According to DFT (r2SCAN), CrZr24W7N48 (#8) has an E_form of -1.41 eV per atom.
According to DFT (r2SCAN), Ti7O13 (#2) has a bulk modulus B of 201 GPa.
According to r2SCAN+rVV10, the (110) facet of ordered Mg0.25Zn0.75Te (#121) has an electron affinity (semilocal DFT) of 3.57 eV and a VBM depth below vacuum (semi-local functional) of 5.58 eV.
According to DFT (r2SCAN), Ni3RhSi4 (Pm) has a ρ(300 K) for 8 nm × 8 nm wire from r2SCAN of 26.7 μΩ-cm.
At the the study of a defect (r2SCAN+rVV10, against HSE06's band edges) level, the point defect As_Se in AgInSiSe4 (#82) shows a ΔH_f of the defect at E_F = E_VBM + E_g/2 in its most favorable growth limit of 0.98 eV.
According to DFT (r2SCAN), the (104) facet of Ta5W3 (#123) has a surface energy σ of 2.93 J/m².
According to DFT (r2SCAN), NbFe7Co24 (#221) has a highest magnetic moment on any atom of 3.00 μB, a saturation magnetization of 1.97 T, a magnitude of the spin polarisation of the Fermi-level density of states of 56 % and an energy by which FM order is favored over the best competing order of 57 meV per magnetic atom.
At the DFT (PBEsol) level, the (011) facet of Ti3GaC (#63) shows a vacuum work function of 3.82 eV.